antipolar o-HfO₂ (001) film (Pbca, freestanding, 6 cation layers thick), planes indexed using lattice constants 10.0, 5.2, 5.0 Å, surface oxygen replaced by NH, 2 on each face of the 52 Å² cell by r2SCAN+rVV10 (remark: not checked against measurements) => γ_surf (mean of both faces, relative to the crystal and free NH3 and H2O at 0 K) 2.62 J m⁻², relative energy (references: monoclinic P21/c bulk, free NH₃ and free H₂O, 0 K) 732.9 meV per cation, E_rel of the parent crystal (reference: bulk monoclinic P21/c) 24.0 meV per cation, formation energy per NH replacing one O of the pristine slab, using NH₃ and producing H₂O (negative if favorable) 0.665 eV
T-phase (P42/nmc) ZrO₂ (110) film with 8 layers of metal ions and vacuum on both sides, indexed with a = 3.6 Å, b = 3.6 Å, c = 5.2 Å, slab cell relaxed in plane, per-area values normalized to the as-cut area, no adsorbates by LDA on r2SCAN+rVV10 geometries (remark: not checked against measurements) => γ_surf (mean of both faces) 1.84 J m⁻², E_rel (reference: bulk monoclinic P21/c) 435.0 meV per cation, E_rel of the parent crystal (reference: bulk monoclinic P21/c) 54.7 meV per cation, vacuum-level difference ΔE_vac between the two sides (absolute value) 0.01 eV